DFT results

crystal, case, functional, remark, result
a Ge dangling bond (backed by three Ge) with added H near the interface of GeO2 on Ge(001) (model 2), 0.0 Å into the Ge from interface 2, HSE06 hybrid DFT, one site in one model; a lower structure may be missing; not checked against measurements, binding energy (positive if bound) relative to a free H atom (charge 0 before and after) 3.02 eV; binding energy (positive if bound) relative to a free H atom (Fermi level at the VBM of Ge) 3.02 eV; binding energy (positive if bound) relative to a free H atom (Fermi level at mid-gap of Ge) 2.70 eV; binding energy (positive if bound) relative to a free H atom (Fermi level at the CBM of Ge) 2.37 eV
an O vacancy with added H near the interface of amorphous SiO2 on amorphous InGaZnO4 (model 2), 1.7 Å into the amorphous SiO2 from interface 1, r2SCAN meta-GGA, one site in one model; includes a wider rearrangement of the stack; the passivant doesn't stay bonded at the defect; an unsure charge correction; not checked against measurements, binding energy (positive if bound) relative to a free H atom (Fermi level at the VBM of amorphous InGaZnO4) 5.30 eV; binding energy (positive if bound) relative to a free H atom (Fermi level at mid-gap of amorphous InGaZnO4) 4.55 eV
Ge dangling bond (backed by two Si and one Ge) with added H near the interface of SiO2 on relaxed Si0.5Ge0.5(001), "d_int = 0.5 Å (in Si0.5Ge0.5, from interface #2)", HSE06 hybrid DFT, one site in one model; a lower structure may be missing; this method missed its lab check, binding energy (positive if bound) relative to a free H atom (charge 0 before and after) 3.29 eV; binding energy (positive if bound) relative to a free H atom (Fermi level at the VBM of Si0.5Ge0.5) 3.29 eV; binding energy (positive if bound) relative to a free H atom (Fermi level at mid-gap of Si0.5Ge0.5) 2.97 eV; binding energy (positive if bound) relative to a free H atom (Fermi level at the CBM of Si0.5Ge0.5) 2.50 eV
oxygen vacancy with incorporated hydrogen near the interface between amorphous HfO2 and the amorphous InGa3Zn2O8 beneath it, 0.7 Å into the a-InGa3Zn2O8 from interface 2, HSE06 hybrid DFT, one site in one model; a lower structure may be missing; the passivant doesn't stay bonded at the defect; a nearby site is lower; a lower state of another sort isn't counted; includes a wider rearrangement of the stack; its depth differs with its charge; not checked against measurements, binding energy (positive if bound) relative to a free H atom (Fermi level at the VBM of amorphous InGa3Zn2O8) 5.17 eV; binding energy (positive if bound) relative to a free H atom (Fermi level at mid-gap of amorphous InGa3Zn2O8) 3.74 eV; binding energy (positive if bound) relative to a free H atom (Fermi level at the CBM of amorphous InGa3Zn2O8) 2.31 eV
an O vacancy with added H near the interface of amorphous Al2O3 on amorphous InGa3Zn2O8, 2.6 Å into the amorphous InGa3Zn2O8 from interface 1, HISS, one site in one model; includes a wider rearrangement of the stack; a lower structure may be missing; the passivant doesn't stay bonded at the defect; not checked against measurements, binding energy (positive if bound) relative to a free H atom (charge +2 before and after) 1.75 eV; binding energy (positive if bound) relative to a free H atom (Fermi level at the VBM of amorphous InGa3Zn2O8) 5.91 eV; binding energy (positive if bound) relative to a free H atom (Fermi level at mid-gap of amorphous InGa3Zn2O8) 4.01 eV
Ga dangling bond (backed by three N) with added H near the interface of SiO2 on GaN(1-100), "d_int = 0.6 Å (in GaN, from interface #1)", r2SCAN meta-GGA, one site in one model; a lower structure may be missing; the passivant doesn't stay bonded at the defect; the defect moves or rebonds away from this site; not checked against measurements, binding energy (positive if bound) relative to a free H atom (charge +1 before and after) 1.85 eV; binding energy (positive if bound) relative to a free H atom (Fermi level at the VBM of GaN) 3.55 eV; binding energy (positive if bound) relative to a free H atom (Fermi level at mid-gap of GaN) 2.37 eV
oxygen vacancy with incorporated hydrogen near the interface between amorphous Al2O3 and the amorphous InGaZnO4 beneath it, 2.5 Å into the a-InGaZnO4 from interface 2, r2SCAN meta-GGA, one site in one model; the passivant doesn't stay bonded at the defect; includes a wider rearrangement of the stack; its depth differs with its charge; not checked against measurements, binding energy (positive if bound) relative to a free H atom (Fermi level at the CBM of amorphous InGaZnO4) 3.73 eV
Ge dangling bond with two Ge back bonds and one O back bond near the Ge(001)/Al2O3 interface after H addition, "0.2 Å from the bottom Al2O3/Ge(001) interface (interface 2), on the Ge side", HSE06 hybrid DFT, one site in one model; a lower structure may be missing; not checked against measurements, binding energy (positive if bound) relative to a free H atom (charge 0 before and after) 2.88 eV; binding energy (positive if bound) relative to a free H atom (Fermi level at the VBM of Ge) 2.53 eV; binding energy (positive if bound) relative to a free H atom (Fermi level at mid-gap of Ge) 2.70 eV; binding energy (positive if bound) relative to a free H atom (Fermi level at the CBM of Ge) 2.37 eV
N dangling bond (back-bonded to two Si atoms) with added H near the Si3N4/Si(001) interface, 3.1 Å into the a-Si3N4 from interface 1, HSE06 hybrid DFT, one site in one model; a lower structure may be missing; not checked against measurements, binding energy (positive if bound) relative to a free H atom (charge 0 before and after) 4.70 eV; binding energy (positive if bound) relative to a free H atom (Fermi level at the VBM of Si) 4.61 eV; binding energy (positive if bound) relative to a free H atom (Fermi level at mid-gap of Si) 4.05 eV; binding energy (positive if bound) relative to a free H atom (Fermi level at the CBM of Si) 3.49 eV
B_Si + H near the SiO2/Si(001) interface, 3.7 angstroms inside the silicon from interface 1, r2SCAN meta-GGA, one site in one model; not checked against measurements, binding energy (positive if bound) relative to a free H atom (Fermi level at the VBM of Si) 2.26 eV; binding energy (positive if bound) relative to a free H atom (Fermi level at mid-gap of Si) 1.88 eV; binding energy (positive if bound) relative to a free H atom (Fermi level at the CBM of Si) 1.50 eV
an O vacancy with added H near the interface of amorphous Al2O3 on amorphous InGaZn4O7, 1.0 Å into the amorphous InGaZn4O7 from interface 1, HSE06 hybrid DFT, one site in one model; a lower structure may be missing; not checked against measurements, binding energy (positive if bound) relative to a free H atom (Fermi level at the CBM of amorphous InGaZn4O7) 2.65 eV
an O vacancy with added H near the interface of amorphous Al2O3 on β-Ga2O3(-201), 1.1 Å into the amorphous Al2O3 from interface 1, HSE06 hybrid DFT, one site in one model; a lower structure may be missing; the passivant doesn't stay bonded at the defect; a nearby site is lower; a lower state of another sort isn't counted; not checked against measurements, binding energy (positive if bound) relative to a free H atom (Fermi level at the VBM of β-Ga2O3) 5.28 eV; binding energy (positive if bound) relative to a free H atom (Fermi level at mid-gap of β-Ga2O3) 3.18 eV
oxygen vacancy with incorporated hydrogen near the interface between amorphous HfO2 and the amorphous InGaZn4O7 beneath it, 0.2 Å into the a-HfO2 from interface 1, r2SCAN meta-GGA, one site in one model; the defect moves or rebonds away from this site; a lower structure may be missing; the passivant doesn't stay bonded at the defect; includes a wider rearrangement of the stack; not checked against measurements, binding energy (positive if bound) relative to a free H atom (Fermi level at the VBM of amorphous InGaZn4O7) 4.11 eV; binding energy (positive if bound) relative to a free H atom (Fermi level at mid-gap of amorphous InGaZn4O7) 3.45 eV; binding energy (positive if bound) relative to a free H atom (Fermi level at the CBM of amorphous InGaZn4O7) 2.79 eV
an O vacancy with added H near the interface of amorphous HfO2 on amorphous In3GaZn2O8, 0.5 Å into the amorphous In3GaZn2O8 from interface 1, HISS, one site in one model; a lower structure may be missing; the passivant doesn't stay bonded at the defect; not checked against measurements, binding energy (positive if bound) relative to a free H atom (charge +2 before and after) 2.37 eV; binding energy (positive if bound) relative to a free H atom (Fermi level at the VBM of amorphous In3GaZn2O8) 5.24 eV; binding energy (positive if bound) relative to a free H atom (Fermi level at mid-gap of amorphous In3GaZn2O8) 3.65 eV
Sn on In's site with added H near the interface of amorphous HfO2 on amorphous In2O3, 6.6 Å into the amorphous In2O3 from interface 1, HISS, one site in one model; not checked against measurements, binding energy (positive if bound) relative to a free H atom (Fermi level at the VBM of amorphous In2O3) 6.70 eV; binding energy (positive if bound) relative to a free H atom (Fermi level at mid-gap of amorphous In2O3) 5.22 eV; binding energy (positive if bound) relative to a free H atom (Fermi level at the CBM of amorphous In2O3) 3.74 eV
oxygen vacancy with incorporated hydrogen near the interface between amorphous HfO2 and the amorphous SiO2 beneath it, 0.3 Å into the a-HfO2 from interface 1, HISS, one site in one model; a lower structure may be missing; the passivant doesn't stay bonded at the defect; includes a wider rearrangement of the stack; not checked against measurements, binding energy (positive if bound) relative to a free H atom (charge +2 before and after) -0.36 eV; binding energy (positive if bound) relative to a free H atom (Fermi level at the VBM of amorphous HfO2) 5.58 eV
P on Si's site with added H near the interface of HfO2/SiO2 on Si0.75Ge0.25(001) strained to Si, "d = 3.1 Å into Si0.75Ge0.25, measured from interface 1 (SiO2 on the upper (001) face of Si0.75Ge0.25)", HSE06 hybrid DFT, one site in one model; the passivant doesn't stay bonded at the defect; not checked against measurements, binding energy (positive if bound) relative to a free H atom (Fermi level at the VBM of Si0.75Ge0.25) 1.19 eV; binding energy (positive if bound) relative to a free H atom (Fermi level at mid-gap of Si0.75Ge0.25) 1.64 eV; binding energy (positive if bound) relative to a free H atom (Fermi level at the CBM of Si0.75Ge0.25) 2.10 eV
N on C's site with added H near the interface of SiO2 on 4H-SiC(11-20), 2.4 Å into the 4H-SiC from interface 1, r2SCAN meta-GGA, one site in one model; the passivant doesn't stay bonded at the defect; not checked against measurements, binding energy (positive if bound) relative to a free H atom (charge 0 before and after) 3.04 eV; binding energy (positive if bound) relative to a free H atom (Fermi level at the VBM of 4H-SiC) 2.00 eV; binding energy (positive if bound) relative to a free H atom (Fermi level at mid-gap of 4H-SiC) 3.04 eV; binding energy (positive if bound) relative to a free H atom (Fermi level at the CBM of 4H-SiC) 2.05 eV
Ga dangling bond (backed by two As and one O) with added H near the interface of Al2O3 on cation-terminated In0.5Ga0.5As(001), "in the In0.5Ga0.5As layer, 0.3 Å from its lower cation-terminated (001) boundary with Al2O3 (interface 2)", HSE06 hybrid DFT, one site in one model; a lower structure may be missing; not checked against measurements, binding energy (positive if bound) relative to a free H atom (charge 0 before and after) 2.99 eV; binding energy (positive if bound) relative to a free H atom (Fermi level at the VBM of In0.5Ga0.5As) 1.82 eV; binding energy (positive if bound) relative to a free H atom (Fermi level at mid-gap of In0.5Ga0.5As) 2.08 eV; binding energy (positive if bound) relative to a free H atom (Fermi level at the CBM of In0.5Ga0.5As) 2.34 eV
a Ga dangling bond (backed by three As) with added H near the interface of HfO2 on GaAs(110), "0.9 Å into the GaAs from interface 1, the upper (110) face of GaAs against HfO2", r2SCAN meta-GGA, one site in one model; a lower structure may be missing; not checked against measurements, binding energy (positive if bound) relative to a free H atom (charge 0 before and after) 3.15 eV; binding energy (positive if bound) relative to a free H atom (Fermi level at the VBM of GaAs) 2.43 eV; binding energy (positive if bound) relative to a free H atom (Fermi level at mid-gap of GaAs) 2.86 eV; binding energy (positive if bound) relative to a free H atom (Fermi level at the CBM of GaAs) 3.14 eV
N dangling bond (backed by two Al and one Ga) with added H near the interface of SiO2 on the polar faces of Al0.25Ga0.75N, "N-face Al0.25Ga0.75N(000-1)/SiO2, interface no. 2, 1.0 Å on the Al0.25Ga0.75N side", HSE06 hybrid DFT, one site in one model; a lower structure may be missing; not checked against measurements, binding energy (positive if bound) relative to a free H atom (charge 0 before and after) 4.82 eV; binding energy (positive if bound) relative to a free H atom (Fermi level at the VBM of Al0.25Ga0.75N) 4.82 eV; binding energy (positive if bound) relative to a free H atom (Fermi level at mid-gap of Al0.25Ga0.75N) 4.75 eV; binding energy (positive if bound) relative to a free H atom (Fermi level at the CBM of Al0.25Ga0.75N) 2.89 eV
substitutional Cu at the In site with added H near the interface between amorphous Al2O3 and bixbyite In2O3(001), "3.7 Å away from interface 1, within the bixbyite In2O3", HSE06 hybrid DFT, one site in one model; not checked against measurements, binding energy (positive if bound) relative to a free H atom (charge 0 before and after) 4.65 eV; binding energy (positive if bound) relative to a free H atom (charge -1 before and after) 2.58 eV; binding energy (positive if bound) relative to a free H atom (Fermi level at the VBM of bixbyite In2O3) 5.64 eV; binding energy (positive if bound) relative to a free H atom (Fermi level at mid-gap of bixbyite In2O3) 4.65 eV; binding energy (positive if bound) relative to a free H atom (Fermi level at the CBM of bixbyite In2O3) 3.45 eV
N dangling bond (backed by three Ga) with added H near the interface of Si3N4 on the polar faces of Al0.25Ga0.75N, "N-face Al0.25Ga0.75N(000-1)/Si3N4, interface no. 2, 1.0 Å on the Al0.25Ga0.75N side", HISS, one site in one model; a lower structure may be missing; not checked against measurements, binding energy (positive if bound) relative to a free H atom (charge 0 before and after) 4.82 eV; binding energy (positive if bound) relative to a free H atom (Fermi level at the VBM of Al0.25Ga0.75N) 4.82 eV; binding energy (positive if bound) relative to a free H atom (Fermi level at mid-gap of Al0.25Ga0.75N) 4.53 eV; binding energy (positive if bound) relative to a free H atom (Fermi level at the CBM of Al0.25Ga0.75N) 2.23 eV